DFT results

We ran HSE06 on K2Pt3Ge4 in I4/mmm and found that its calculated band gap is 0.0 eV.
When pentasodium aluminate in Pmmn is calculated with GW (G0W0 from r2SCAN), the calculated band gap is 5.5 eV.
When Ca12Mg5AuIr6O36 in P-1 is calculated with HSE06, the calculated band gap is 0.7 eV.
We ran DD-r2SCANH with spin-orbit coupling on Li4Ba3Si2N6 in C2/m and found that its calculated band gap is 3.2 eV.
When CoGeO4 in Cmmm is calculated with r²SCAN, the calculated band gap is 0.0 eV.
We ran HSE06 on Cu6Mg3Zn4Al4Se16 in P1 and found that its calculated band gap is 1.9 eV.
When La3PTe2 in Immm is calculated with r²SCAN, the calculated band gap is 0.0 eV.
We ran HSE06 on marcasite-type RuAs2 in Pnnm and found that its calculated band gap is 1.0 eV. Experimentally, RuAs2 (Pnnm) has an optical gap of 0.8 eV (powder, 295 K, approximate, diffuse reflectance).